Simulation summary

zincblende MgSe by WC → calculated bandgap 2.47 eV; vs experiment: band gap 4.05 eV (zinc blende, 300 K)
hexagonal PtPd15 [No. 187] by DFT (r2SCAN) → calculated bandgap 0.00 eV
cubic CaGeBr6 [No. 225], on the lattice of SrGeBr6 by DFT (LDA) → calculated bandgap 0.00 eV
trigonal TiMo3Se2Te6 [No. 156], -1.5% biaxial strain in the (0001) plane, other dimensions held by DFT (LDA) → calculated bandgap 0.00 eV